First-principles data

When Cd1 In2 Sb4 Sn1 [I-42m] is calculated with r2SCAN+rVV10, the r2SCAN full-QHA average linear CTE at room temperature is 5.5 ppm/°C and the proportion of the positive part of the thermal expansion coefficient α at room temperature cancelled by phonons with Grüneisen parameter γ < 0, from the r2SCAN functional is 34 %.